Formula, Space group, Functional, Remark, Formation energy per atom [eV per atom]
Hf2PbSrO6, I-42m, WC, doubtful: it includes the strain energy of another functional's geometry, -3.23
AuCoB2, Amm2, DFT-PBE, -, 0.32
ordered NbS0.75Te1.25, Pm, r2SCAN+D3(BJ), -, -0.77
C3Si, P-4m2, SevenNet-0 (machine-learned potential), doubtful: it relaxed to a cell whose proportions differ from the given one's by over 8%, 0.43
GaInSe2Te, R3m, PBE+D3(BJ), -, -0.34
RuPd2Co3Si3, Amm2, optB88-vdW, doubtful: it includes the strain energy of another functional's geometry, -0.37
LaLiF4, P-6m2, PBE+D3(BJ), -, -3.78
PdGe2, Cmce, DFT (r2SCAN), -, -0.15